## α-silicon nitride (P31c, trigonal), cerium on the silicon site, substitutional on Wyckoff letter c (multiplicity 6), nitrogen coordination number 4, mean neighbour distance 1.74 Å
r²SCAN with HSE06 band edges results
remark: less sure for a partly filled d or f shell; the host's gap may be too narrow; not checked against measurements
E(+/0) - E$_{VBM}$: 1.39 eV
donor ionization energy (+/0): 4.74 eV

## chromium atom replacing tungsten in a free-standing 2H-WTe$_{2}$ monolayer
r²SCAN+rVV10 results
remark: such values missed their lab check
acceptor ionization energy (0/-): 0.97 eV
E$_{CBM}$ - E(0/-): 0.20 eV
(0/-1) charge transition level relative to the vacuum level: -3.90 eV
E(-/2-) - E$_{VBM}$: 1.71 eV
E$_{CBM}$ - E(-/2-): -0.53 eV
(-1/-2) charge transition level relative to the vacuum level: -3.17 eV